First-principles data

When a pair made of an O monovacancy and W substituting for Hf (V_O–W_Hf) in monoclinic HfO2 (charge +1, spin 1/2, on the O site with 4 Hf at a mean 2.20 Å, about C1 symmetry, nucleus: Hf with 7 O at 2.03 to 2.26 Å, 3.55 Å from the atom with the most spin) is calculated with PBEsol on HSE06 geometries, the Voronoi spin population of the atom is 0.003 electrons.
When an O atom (neighbours Zn at 1.94 Å (which has 4 O), Zn at 1.99 Å (4 O), Zn at 2.10 Å (5 O), In at 2.15 Å (6 O); 3.1 Å from the defect) at an O vacancy (charge +2; the missing O was bonded to 4 Zn; nearest metals Zn at 2.2 Å, Zn at 2.2 Å, Zn at 2.3 Å, Zn at 2.6 Å and In at 2.9 Å) in indium zinc oxide (amorphous, 1 In per 5 Zn) is calculated with r2SCAN with a full core hole (remark: such values missed their lab check; a learned potential made the glass), the ΔE_onset (O K-edge XAS, relative to the same atom without the defect) is -0.24 eV and the O K-edge NEXAFS centroid shift referenced to the same atom without the defect is -0.02 eV.
When gaseous Cr(C2Me2)(CO)4 (name: (2-butyne)tetracarbonylchromium) is calculated with binary-encounter-Bethe (BEB) theory on G0W0 levels//ωB97X-D3(BJ) (remark: not checked against measurements), the electron-impact ionization rate constant (Maxwellian EEDF, Te = 2 eV) is 8.4e-16 m³/s, the electron-impact ionization rate constant (Maxwellian EEDF, Te = 3 eV) is 5.4e-15 m³/s, the electron-impact ionization rate constant (Maxwellian EEDF, Te = 5 eV) is 3.2e-14 m³/s and the electron-impact ionization rate constant (Maxwellian EEDF, Te = 10 eV) is 1.7e-13 m³/s.
When a surface Al atom (bonded to 3 O, and to O of the adsorbate; 0.2 Å above the adsorbate-free surface's top heavy atom; one of 3 alike) beside intact adsorbed dicobalt hexacarbonyl tert-butylacetylene on bare α-Al2O3(0001) (coverage 0.73 per nm²) is calculated with r2SCAN ΔSCF on r2SCAN+rVV10 geometries (remark: its lab check passed, but had no case like this; a bond of the surface opens), the Al 2p3/2 core-level shift with respect to the substrate line is 0.19 eV, the ΔBE_initial(Al 2p3/2) vs. substrate peak is -0.13 eV and the final-state component of the Al 2p3/2 CLS (referenced to the substrate line) is 0.32 eV.
When an O atom (bonded to 1 In and 3 Zn; 1.62 Å from the defect) at interstitial H (charge -1; as a hydroxyl; nearest metals Zn at 2.2 Å, Zn at 2.4 Å, Zn at 2.5 Å, Zn at 2.5 Å and Zn at 2.6 Å) in amorphous In-Zn oxide (In:Zn = 1:2) is calculated with r²SCAN (remark: not checked against measurements; a learned potential made the glass; it may ionize in a larger cell; metals trap two of the electrons, and in HSE06 such forms are almost never as stable as charge +1; includes a lasting rearrangement of the glass; without the cell's charged background, about 0.2 eV higher per unit of positive charge; with the core hole its sign may differ), the initial-state O 1s core-level shift (CLS) from the mean O binding energy in the defect-free film is 0.11 eV and the initial-state O 1s core-level binding energy shift relative to the same atom in the defect-free structure is 0.09 eV.
When an O atom (bonded to 2 Ga and 1 Zn; 3.08 Å from the defect) at an O vacancy holding two H (charge +2; as one H on metal and a hydroxyl; the missing O was bonded to 2 Ga and 1 Zn; nearest metals Zn at 1.7 Å, Ga at 1.8 Å, Ga at 3.1 Å, Ga at 3.3 Å and Ga at 3.3 Å) in gallium zinc oxide (amorphous, 2 Ga per 1 Zn) is calculated with r²SCAN (remark: such values missed their lab check; a learned potential made the glass; includes a lasting rearrangement of the glass), the ¹⁷O quadrupole coupling C_Q (eQV_zz/h) is 4.10 MHz and the η (EFG) is 0.67.
When the reaction hfac* → CF3C(O)CC(CF3)O* + H* on Al/Cu-terminated θ-CuAl2(101) (hfac: hexafluoroacetylacetonate) is calculated with optB88-vdW//rev-vdW-DF2 (remark: not checked against measurements; the surface itself rearranges), the reaction energy E_rxn, non-interacting separate adsorbates is 0.38 eV.
When NH2(ads) on CO-precovered Ru(0001) with a CO areal density of 9.8 × 10^14 cm⁻² (surface cell area 1.02 nm²) is calculated with RPBE//rev-vdW-DF2 (remark: the same calculation in rev-vdW-DF2 missed its lab check on clean surfaces), the E_f (vs. NH3(g), H2(g)) is 0.08 eV and the ΔΔE_ads vs. clean surface (positive = weaker binding) is 0.27 eV.
When a pair made of Ta substituting for Zr and La substituting for Zr (Ta_Zr–La_Zr) in m-ZrO2 (charge +1, spin 1/2, about C1 symmetry, nucleus: Zr with 7 O at 2.03 to 2.27 Å, 2.27 Å from the atom with the most spin) is calculated with PBEsol on HSE06 geometries (remark: not checked against measurements; a lower, rearranged state exists), the ⁹¹Zr quadrupole coupling constant CQ is -22.1 MHz.
When Pd substituting for Ga (Pd_Ga) in beta-Ga2O3 in C2/m (charge -1, spin 1, on the Ga site with 6 O at a mean 2.00 Å, about Cs symmetry, nucleus: Ga with 4 O at 1.84 Å, 3.29 Å from the atom with the most spin) is calculated with DD-PBE0 on HSE06 geometries (remark: the sign means little, as η is near 1), the ⁶⁹Ga quadrupolar coupling constant CQ is -21.2 MHz.
We ran ωB97M-V//ωB97X-D3(BJ) on HfH2(CH3O)2 + H2 → HfH3(CH3O) + CH3OH (gas-phase protonolysis) (remark: this method missed its lab check on activation energies; the saddle lies below the separated products) and found that its H(TS) − H(separated reactants) at 298 K on the singlet (S = 0) surface is 139.1 kJ/mol.
We ran RPBE on rescaled r2SCAN geometries on a free-standing 1.09 nm thick (112) film of NbP in I4_1md (thickness: 10 atomic layers, non-equivalent faces, top termination: Nb, top-side adsorbate: O (ordered, 3.4 atoms/nm²), T = 300 K, J ∥ [1-10]) (remark: not checked against measurements) and found that its ballistic conductance per unit width G/W is 2.00 G₀/nm, its ballistic Landauer conductance per cross-sectional area G/A is 0.141 ×10¹⁵ S/m², its Sharvin conductance per unit area relative to the bulk value is 2.05 and its fraction of bulk conductivity at the same constant scattering time is 0.638.
When the reaction SiHCl3(g) → SiCl3* + H* (dissociative adsorption) at facing atoms of two dimer rows (bare Si and bare Si) on bare (001) face of silicon in its (2×1) phase (2.36 nm² supercell) is calculated with r2SCAN+rVV10 (remark: a bare dimer is flat rather than buckled in some state), the length of the new Si-Si bond in the product is 2.34 Å and the length of the newly formed H–Si bond in the product is 1.49 Å.
When a Hf atom (bonded to 4 Cl and H) of intact adsorbed HfCl4 on Ge(100)-(2×1), with one H on each dimer atom (coverage 0.78 per nm²) is calculated with r2SCAN ΔSCF on r2SCAN+rVV10 geometries (remark: not checked against measurements; less sure for a transition metal in a compound), the initial-state part of BE(Hf 4f7/2) − BE(4f7/2 of Hf bonded to 4 Cl in HfCl4 gas) is -0.34 eV.
We ran HSE on the H interstitial near the amorphous Al2O3/bixbyite In2O3(001) interface (distance to interface 1 = 1.2 Å, in a-Al2O3, CN(O) = 1 at q = +1, CN(In) = 2 at q = -1) (remark: one site in one model; its depth differs with its charge) and found that its net spin moment of the cell at charge -1 is 0.00 Bohr magnetons, its nearest-neighbour distance of the H atom (H–In), q = -1 is 1.854 Å and its IAO partial charge on H (charge state -1) is -0.22 e.
When an O atom (bonded to 1 In and 3 Zn; 3.94 Å from the defect) at interstitial H (charge -1; as H on metal; nearest metals Zn at 1.6 Å, In at 2.0 Å, Zn at 2.4 Å, Zn at 2.6 Å and Zn at 3.2 Å) in amorphous In-Ga-Zn-O (In:Ga:Zn = 5:1:6) is calculated with r²SCAN (remark: such values missed their lab check; a learned potential made the glass; usually not the lowest form at this charge; includes a lasting rearrangement of the glass), the ¹⁷O quadrupole coupling C_Q (eQV_zz/h) is 2.49 MHz and the η (EFG) is 0.45.